GGA-PBEsol run on PdPt3S3Te (Pm) finished: lattice parameter along the a axis = 6.278 Å, lattice parameter b = 3.590 Å, c = 7.147 Å, conventional unit-cell parameter β = 90.51 °
GGA-PBE run on In2BAs3 (P3m1), Ge on the B site, under +3% of biaxial strain in the (0001) plane (on the ordered crystal's own axes), 1 in 4 finished: lattice parameter along the a axis = 4.190 Å